DFT results

When the reaction HfCl4 → HfCl3* + Cl* at a full inhibitor layer of trichloro(propyl)silane (bound by Si(nPr)Cl3 → SiC3H7Cl* + 2 Cl*; 1.3 per nm²) on bare Ru(0001) (1.57 nm² cell, gas at 10 Pa) is calculated with transition-state theory on r2SCAN+rVV10 (remark: not checked against measurements; a higher saddle may lie on the way; the inhibitors move aside, over an unknown barrier; with estimated vibrations), the Arrhenius activation energy of the reaction from the adsorbed state (250 °C) is 0.35 eV, the log10 of the prefactor of the reaction from the adsorbed state in s⁻¹ (250 °C) is 13.1, the log10 of the rate constant of the reaction from the adsorbed state in s⁻¹ (250 °C) is 9.8, the log10 of the reverse rate constant in s⁻¹ (250 °C) is 5.5 and the log10 of the forward rate per site in s⁻¹, ignoring the reverse reaction (250 °C) is 4.1.
When the reaction O-H* + AlMe2(OiPr) → O-AlMe2* + iPrOH (AlMe2(OiPr) = isopropoxodimethylaluminium) at a full inhibitor layer of bis(dimethylamino)dimethylsilane (bound by SiMe2(NMe2)2 + H* → SiC4H12N* + C2H7N; 2.1 per nm²), less one molecule per cell, on OH-terminated amorphous SiO2 (4.1 OH nm⁻²) (1.45 nm² surface unit cell, gas-phase pressure of 10 Pa) is calculated with transition-state theory on rev-vdW-DF2//r2SCAN+rVV10 (remark: not checked against measurements; one patch of a glass that a learned potential made; the reference layer relaxed to a lower form; the slab has a lower form; with estimated vibrations), the Arrhenius activation energy of the reaction from the adsorbed state (250 °C) is 0.72 eV, the log10 of the rate constant of the reaction from the adsorbed state in s⁻¹ (250 °C) is 6.1, the log10 of the reverse rate constant in s⁻¹ (250 °C) is 6.0, the Arrhenius activation energy of desorption of the gaseous product (250 °C) is 1.20 eV, the log10 of the rate constant of desorption of the gaseous product in s⁻¹ (250 °C) is 5.4 and the log10 of the reaction probability per collision (250 °C) is -0.9.
We ran transition-state theory on r2SCAN+rVV10 on the reaction N-H* + Hf(OtBu)4 → N-Hf(OtBu)3* + tBuOH (Hf(OtBu)4 = tetrakis(tert-butoxo)hafnium) at a full inhibitor layer of butanal (bound by butanal → C4H8O*; 0.9 per nm²) on a-Si3N4 with 4.3 NH2/nm² and 4.3 NH/nm² (1.16 nm² surface unit cell, gas-phase pressure of 10 Pa) (remark: not checked against measurements; an unconfirmed saddle; crowded by its periodic images; its edge-sharing tetrahedra may be unusually reactive; one patch of a glass that a learned potential made; the slab has a lower form; with estimated vibrations) and found that its Arrhenius activation energy of the reaction from the adsorbed state (250 °C) is 0.54 eV, its log10 of the prefactor of the reaction from the adsorbed state in s⁻¹ (250 °C) is 9.9 and its log10 of the rate constant of the reaction from the adsorbed state in s⁻¹ (250 °C) is 4.7.